La8GeBi3Te4 (R-3m); r2SCAN+rVV10; plasma frequency: 3.41 eV; root-mean-square Fermi velocity: 6.19 ×10⁵ m/s; ρ0λ product: 26.7 ×10⁻¹⁶ Ω m²; min. plasma freq.: 3.40 eV; maximum Drude plasma frequency: 3.43 eV; resistivity × MFP along the best axis: 26.6 ×10⁻¹⁶ Ω m²
LaMnGa4 (Pmma, No. 51); r2SCAN; plasma frequency: 2.72 eV; root-mean-square Fermi velocity: 3.98 ×10⁵ m/s; ρ0λ product: 28.2 ×10⁻¹⁶ Ω m²; min. plasma freq.: 2.12 eV; maximum Drude plasma frequency: 3.05 eV; resistivity × MFP along the best axis: 23.6 ×10⁻¹⁶ Ω m²
Y3Sc3NiTe2 (P-62m); r2SCAN; plasma frequency: 2.02 eV; root-mean-square Fermi velocity: 1.86 ×10⁵ m/s; ρ0λ product: 25.7 ×10⁻¹⁶ Ω m²; min. plasma freq.: 1.44 eV; maximum Drude plasma frequency: 2.85 eV; resistivity × MFP along the best axis: 14.2 ×10⁻¹⁶ Ω m²
Ce8TaS17 (C2/m, No. 12); r2SCAN; plasma frequency: 0.25 eV; root-mean-square Fermi velocity: 0.24 ×10⁵ m/s; ρ0λ product: 216 ×10⁻¹⁶ Ω m²; min. plasma freq.: 0.15 eV; maximum Drude plasma frequency: 0.36 eV; resistivity × MFP along the best axis: 121 ×10⁻¹⁶ Ω m²